Simulation summary

The etch step (*Si)2(*SiH)SiH + Br(g) → (*Si)2(*SiH)Si• + HBr(g) (Br• taking H) on H-Si(100) surface (2×1, 1 H on each dimer atom) (1.18 nm² supercell) was studied in HSE06-D3(BJ)//r2SCAN+rVV10 with a ωB97M-V cluster correction (remark: r2SCAN+rVV10 missed its lab check on barriers; a barrierless path may exist; a lower path may exist; semilocal DFT tends to lower or remove radicals' barriers; the product is barely a minimum; the saddle may be that of another motion), where its ΔE‡_rev (adsorbed products → TS) equals 0.01 eV and its max(E_later − E_earlier) over all pairs of states on the reaction pathway, desorption included equals 0.16 eV.
Within ωB97M-V//r2SCAN+rVV10 with a CCSD(T) cluster correction, the etch step (*NH)2(*O)SiF + HF(g) + NH3(g) → (*NH)(*O)SiF2···*NH2 + NH3(g) (HF adding across the Si-N back bond, with NH3 as the proton's relay; NH in place of two of the site's O neighbours) on hydroxylated α-cristobalite SiO2(101) with 4.9 single silanols per nm² (surface unit cell of 1.63 nm²) (remark: r2SCAN+rVV10 missed its lab check on barriers; a higher saddle may lie on the way; the saddle covers only a later part of the step; the saddle covers only part of the step) is found to have a barrier for the reverse step, starting from the adsorbed products of 0.24 eV.
Within r2SCAN+rVV10, a Si dangling bond (backed by three Si, a centre of the Pb family) near the interface of SiO2 on Si(001) (0.9 Å into the Si from interface 1, total charge 0, reaction: Si-H + H2O → Si-OH + H2) (remark: one path at one site in one model; not checked against measurements) is found to have a reverse reaction barrier of 1.97 eV.
Within ωB97M-V//r2SCAN+rVV10, the reaction MoCl5 → MoCl4* + Cl* (dissociative adsorption) on bare monoclinic HfO2(-111) (1.31 nm² cell) (remark: r2SCAN+rVV10 missed its lab check on barriers; the product has a lower form) is found to have an activation energy of the reverse reaction of 0.57 eV.